Calculated properties

According to r2SCAN+D3(BJ)-ATM+SOC, tetragonal ordered Ta$_{2.5}$Nb$_{0.5}$Si (P$\bar{4}$m2, #115) (remark: doubtful: the cell and its end members may not have kept one structure) has an alloy formation enthalpy from the Pm$\bar{3}$n parent compounds Nb$_3$Si and Ta$_3$Si of 0.980 meV/atom.